First-principles data

RbLiCl2 [P3121]; r2SCAN; E_f -2.15 eV atom⁻¹
orthorhombic rubidium stannate (Rb2SnO3) [Cmcm]; r2SCAN; mean atomic volume 19.1 Å³/atom
rhombohedral Sr2NiCu3Ga2 [R3m]; r2SCAN+rVV10; calculated band gap 0.00 eV
Fr2SnBi2 [Cccm]; HSE06; calculated direct band gap 0.58 eV